First-principles data

Task: estimate the r²SCAN+D3(BJ) result for ZrGeSSe3 in #36.
Answer: E_f -0.96 eV per atom

Q: What does PBEsol+DMFT give for Ba2CuO4 in #139?
A: The long-time d-shell moment in the paramagnet (maximum over sites) is 0.026 μB and the maximum instantaneous local moment of a d shell is 0.887 μB.